Calculated properties

Task: estimate the HISS result for the C(Si)-C(Si) complex in β-Si3N4 (total magnetic moment 0 μB for q = -2 and 1 μB for q = -3, metastable configuration at q = -2) (remark: it has rearranged away from the named sites; one charge is never the lowest (negative U); this method missed its lab check).
Answer: ε(2−/3−) − Ev 3.79 eV and Ec − ε(2−/3−) 2.84 eV

Q: What does BEEF-vdW on rev-vdW-DF2 geometries give for an ordered monolayer of the carboxylic acid C12H25NO2 (R-COOH → RCOO* + H*, R = 11-aminoundecyl, H* on a surface anion) on bare anatase TiO2(101) (2.58 molecules per nm², 1 per cell) (remark: not checked against measurements)?
A: The monolayer formation energy per molecule from the uncoated substrate and the vapor (negative values favorable) is -1.62 eV.

Q: What does transition-state theory on RPBE//r2SCAN+rVV10 give for the reaction As(CH3)3(g) → As(CH3)2* + CH3* (dissociative adsorption; As(CH3)2 goes to the P atom and CH3 to the Ga atom) at two bonded surface atoms (bare Ga and bare P) on adsorbate-free GaP(110) (cell area 1.25 nm²) (remark: r2SCAN+rVV10 missed its lab check on barriers; a higher saddle may lie on the way)?
A: The log10 reaction rate (s⁻¹ per free site, from the gas, 1 Torr, 400 °C) is -14.4, the log10 reaction rate (s⁻¹ per free site, from the gas, 1 Torr, 550 °C) is -11.4, the log10 reaction rate (s⁻¹ per free site, from the gas, 1 Torr, 700 °C) is -9.4 and the log10 of the first-order rate constant in s⁻¹ for barrier crossing from the adsorbed state at 400 °C is -3.9.

Task: estimate the r2SCAN on r2SCAN+rVV10 geometries result for a surface Cu atom (bonded to O, and to I of the adsorbate; 0.6 Å below the adsorbate-free surface's top heavy atom; one of 2 alike) beside reacted SiH2I2 (split into H2ISi (on Cu and O) and I (on Cu)) on clean Cu2O(111) surface (0.81 nm⁻² coverage) (remark: another termination may be more stable; the surface is metastable, as it has a lower form; includes a rearrangement of the slab; other products may be lower).
Answer: ground-state Bader charge of Cu 0.40 e, net Bader charge of the core-ionized copper atom, core-hole charge included 0.95 e and range (max − min) of Cu 2p3/2 shifts over like atoms in the initial-state approximation 0.33 eV

Task: estimate the HSE06-D3(BJ) on r2SCAN+rVV10 geometries result for one S atom on free-standing monolayer 1H-WS2 with one S vacancy in the upper face (where it lands from above).
Answer: calculated occupied–unoccupied gap at the Brillouin-zone centre (80-atom periodic sheet) 2.32 eV

Task: estimate the HSE06 on r2SCAN geometries result for an In atom (bonded to 6 O; 2.40 Å from the defect) at an O vacancy holding two H (charge +2; as one H on metal and a hydroxyl; the missing O was bonded to 1 In and 3 Zn; nearest metals Zn at 1.7 Å, In at 1.9 Å, Zn at 2.2 Å, Zn at 2.7 Å and In at 3.3 Å) in In-Zn-O in the amorphous phase (In:Zn at. ratio 1:2) (remark: such values missed their lab check, which had only other elements; a learned potential made the glass).
Answer: C_Q(¹¹⁵In) -87 MHz

Task: estimate the r2SCAN+rVV10 result for Pca2₁ ZrO2 with 6.25% La on cation sites, compensated by vacancies on 1.56% of O sites (film constrained in plane to the (111) net of the polar phase, biaxially strained by +1%, own lowest-energy orientation, alloy modeled by one Zr30La2O63 SQS).
Answer: average Bader charge of La 2.14 e, average Bader charge of Zr 2.69 e and average Bader charge of O -1.35 e

Task: estimate the transition-state theory with Eckart tunneling on ωB97M-V//ωB97X-D3(BJ) result for MoOF4 + BCl3 → MoOClF3 + BCl2F (gas-phase ligand exchange) (remark: not checked against measurements).
Answer: log₁₀ of the rate coefficient in cm³ molecule⁻¹ s⁻¹ at 100 °C in the high-pressure limit -16.3, log₁₀ of the rate coefficient in cm³ molecule⁻¹ s⁻¹ at 200 °C in the high-pressure limit -15.9, log₁₀ of the rate coefficient in cm³ molecule⁻¹ s⁻¹ at 300 °C in the high-pressure limit -15.6 and log₁₀ of the rate coefficient in cm³ molecule⁻¹ s⁻¹ at 400 °C in the high-pressure limit -15.5

Q: What does HSE06 give for Re on As's site in monoclinic As2Se3 (P21/c) (on the 4e site with 3 Se neighbours at a mean 2.43 Å)?
A: The r_min(Re–As), charge state q = -1 is 2.41 Å and the displacement of Re from the lattice site in charge state -1 is 0.74 Å.

Q: What does HSE06 give for the Cl(O)-Sc(Zr) complex in monoclinic ZrO2 (charge -1, spin 1/2, on the O site with 3 Zr at a mean 2.09 Å, about C1 symmetry, nucleus: Zr with 7 O at 2.03 to 2.30 Å, 4.0 Å from the atom with the most spin) (remark: not checked against measurements)?
A: The e²qQ/h (⁹¹Zr) is -27.4 MHz and the EFG asymmetry (Vxx − Vyy)/Vzz is 0.52.

Task: estimate the LDA result for a bilayer of GaSe-type GaInSe2 (Se-In-Ga-Se from the bottom) on SnSe2 in AbC AccA stacking (site letters run upward, cations lowercase and anions uppercase, layers constrained to equal in-plane lattice constants) (remark: not checked against measurements).
Answer: calculated energy gap 0.61 eV

Q: What does r2SCAN give for wz-CdSe (P6_3mc) with 2.78% Al substitution on the Cd sublattice, 4.9×10²⁰ cm⁻³ (ordered doping with neutral centers, lattice parameters constrained to undoped r2SCAN+rVV10 values, excluding spin-orbit coupling) (remark: not checked against measurements)?
A: The Fermi velocity relative to that of the undoped band, corrected for supercell zone folding is 0.99, the spectral weight of the band crossing EF after unfolding is 98 %, the Al character of the band at the Fermi surface is 1.3 % and the contribution of the replaced host atom to the band at the Fermi surface before doping is 1.3 %.